Calculated properties

formula & space group & functional & ΔHf [eV atom⁻¹] \\
\hline
SrMg5Se2S4 & C2, No. 5 & PET-OMAD-S (machine-learned potential) & -1.5 \\